When an Al substitutional on Ge (AlGe) in Ge(SeO3)2 (Pa-3, no. 205) (in the growth environment that most promotes this defect) is calculated with r²SCAN with HSE06 band edges, the ΔEf(q = +1) with the Fermi energy at the VBM is 1.17 eV, the ΔEf(q = 0) with the Fermi energy at the VBM is 1.33 eV and the ΔEf(q = -1) with the Fermi energy at the VBM is 2.63 eV.
When a F substitutional on Se (FSe) in ordered MgSe0.8S0.2 (Immm, no. 71) (lattice site 4j, frac. coords. 0.5 0 0.3, grown under conditions where the defect forms most readily) is calculated with r²SCAN with HSE06 band edges, the ΔEf(q = +1) with the Fermi energy at the VBM is -1.02 eV, the ΔEf(q = 0) with the Fermi energy at the VBM is 1.66 eV and the ΔEf(q = -1) with the Fermi energy at the VBM is 4.99 eV.
When a C substitutional on P (CP) in cobalt diphosphide (CoP2) (P21/c, no. 14) (Wyckoff 4e, fractional coordinates (0.16, 0.13, 0.82), defect formation energy minimized over allowed chemical potentials) is calculated with r²SCAN with HSE06 band edges (remark: further charges may be stable), the ΔEf(q = -1) with the Fermi energy at the VBM is 3.40 eV.
We ran r²SCAN with HSE06 band edges on Zn on In's site in In2(CN2)3 (R-3c) (in equilibrium with the phases into which the crystal would decompose) (remark: further charges may be stable) and found that its ΔEf(q = 0) with the Fermi energy at the VBM is 2.22 eV and its ΔEf(q = -1) with the Fermi energy at the VBM is 3.12 eV.